DFT results

We ran PET-MAD-S 1.6 (machine-learned potential) on the BaIn4 (1 0 0) surface (space group I4/mmm, No. 139) (4.9 Å thick) and found that its γ_surf is 0.6 J/m².
When the As4Ga5Sb (11-20) surface (space group R3m, No. 160) (8.3 Å thick) is calculated with DFT (PBEsol) (remark: doubtful: it includes the strain energy of another functional's geometry), the γ_surf is 0.6 J/m².
We ran PBEsol+D3(BJ) on the (100) surface of GaSb (space group I-4m2) (16.3 Å film) (remark: doubtful: it includes the strain energy of another functional's geometry) and found that its γ_surf is 0.8 J/m².
When the TaW (0 1 0) surface (space group Imma, No. 74) (9.1 Å thick) is calculated with EAM (force field), the γ_surf is 2.3 J/m².
When the (111) surface of SrH2 (space group Fm-3m) (16.9 Å film) is calculated with DFT (PBEsol) (remark: doubtful: it includes the strain energy of another functional's geometry), the γ_surf is 0.4 J/m².
When the B20 CoSi (0 0 1) surface (8.8 Å thick) is calculated with DFT (PBEsol), the γ_surf is 2.3 J/m².
When the AgLi2Pd (1 1 0) surface (space group Fm-3m, No. 225) (8.4 Å thick) is calculated with DFT (PBE) (remark: doubtful: it includes the strain energy of another functional's geometry), the γ_surf is 0.9 J/m².
When the O3ScY (11-20) surface (space group P3m1, No. 156) (5.3 Å thick) is calculated with DFT (PBE), the γ_surf is 1.3 J/m².
When the Ag2Al5Ni (1 1 0) surface (space group Pmm2, No. 25) (4.7 Å thick) is calculated with MACE-MPA-0 (machine-learned potential), the γ_surf is 0.7 J/m².
We ran PET-OMAD-S (machine-learned potential) on the (11-20) surface of NbMoN2 (space group P-6m2) (7.2 Å film) and found that its γ_surf is 2.4 J/m².
When the HfSi2Ti (0 1 0) surface (space group P2_1/m, No. 11) (3.7 Å thick) is calculated with DFT (PBE) (remark: doubtful: it includes the strain energy of another functional's geometry), the γ_surf is 1.9 J/m².
When the B4Co2Mo (0 0 1) surface (space group Immm, No. 71) (12.3 Å thick) is calculated with MACE-MPA-0 (machine-learned potential), the γ_surf is 2.5 J/m².
When the wurtzite-derived GeMgN2 (1 0 0) surface (13.7 Å thick) is calculated with DFT (PBEsol), the γ_surf is 1.8 J/m².
We ran SevenNet-0 (machine-learned potential) on the NbS2 (1 0 0) surface (space group P4_2/mnm, No. 136) (15.0 Å thick) and found that its γ_surf is 0.0 J/m².
We ran PW91 on the Al2B3GaN3P3 (10-10) surface (space group P31m, No. 157) (9.6 Å thick) (remark: doubtful: it includes the strain energy of another functional's geometry) and found that its γ_surf is 1.2 J/m².
When the w-AlN (11-20) surface (6.2 Å thick) is calculated with MACE-MPA-0 (machine-learned potential), the γ_surf is 2.1 J/m².
When the cubic AlAs (1 1 0) surface (4.1 Å thick) is calculated with DFT (PBEsol), the γ_surf is 0.7 J/m².
When the (010) surface of MgZnO2 (space group C2/m) (6.0 Å film) is calculated with PET-OMAD-S (machine-learned potential), the γ_surf is 1.8 J/m².
We ran PET-MAD-S 1.6 (machine-learned potential) on the Al4CuPt (1 0 1) surface (space group P4/mmm, No. 123) (13.4 Å thick) and found that its γ_surf is 1.2 J/m².
We ran DFT (PBEsol) on the C2NbSc (10-10) surface (space group R-3m, No. 166) (3.7 Å thick) and found that its γ_surf is 2.9 J/m².
We ran DFT (PBE) on the As2PtZn (11-20) surface (space group R3m, No. 160) (8.2 Å thick) and found that its γ_surf is 0.2 J/m².
We ran EAM (force field) on the (100) surface of Co2NiCu (space group I4/mmm) (3.4 Å film) and found that its γ_surf is 1.9 J/m².
We ran DFT (PBEsol) on the MoN3W2 (11-20) surface (space group P-6m2, No. 187) (4.3 Å thick) and found that its γ_surf is 2.3 J/m².
When the (100) surface of HfO2 (space group Pca21) (10.4 Å film) is calculated with PET-OMAD-S+D3(BJ) (machine-learned potential), the γ_surf is 2.0 J/m².